DFT results

When Sr₄Pd₂Pt in R-3m is calculated with r2SCAN meta-GGA, the magnetisation μ0M is 0.015 T and the spin polarization of the density of states at the Fermi level is 9 %.
When ZrMn₆Ge₅Sb in P-6m2 is calculated with r2SCAN meta-GGA, the Bader partial charge averaged over Zr sites is 1.56 e, the Bader partial charge averaged over Mn sites is 0.27 e, the Bader partial charge averaged over Ge sites is -0.59 e and the Bader partial charge averaged over Sb sites is -0.21 e.
When AgCuIn₂S₄ in I-42m is calculated with HSE06 hybrid DFT, the calculated minimum vertical gap between the valence and conduction bands is 1.08 eV, the bandgap calculated with spin–orbit coupling (SOC) is 1.07 eV and the calculated smallest direct gap including spin–orbit coupling (SOC) is 1.07 eV.
When BaLu2O4 in Fd-3m is calculated with r2SCAN meta-GGA, the energy separation ΔE to the next valence band is 0.00 eV.